surface reaction CN(ad) → C(ad) + N(ad) on Rh(111) with coadsorbed carbon at 4.0 atoms/nm², slab cell with a surface area of 1.01 nm²; harmonic transition-state theory on RPBE//rev-vdW-DF2 (remark: the layer rearranges into a higher form than its reference, and a lower one may exist); lg(k_fwd/s⁻¹) at 200 °C -7.7; lg(k_fwd/s⁻¹) at 300 °C -4.3; lg(k_fwd/s⁻¹) at 400 °C -1.9
AlB2-type ScB₂; LAK (remark: not checked against measurements); ballistic conductance per unit area across the (0001) plane 0.640 ×10¹⁵ S/m²; ballistic conductance per unit area across the (10-10) plane 0.716 ×10¹⁵ S/m²; ballistic conductance per unit area across the (11-20) plane 0.712 ×10¹⁵ S/m²; ballistic conductance per unit area across the (10-11) plane 0.696 ×10¹⁵ S/m²; orientation-averaged ballistic conductance per unit area 0.696 ×10¹⁵ S/m²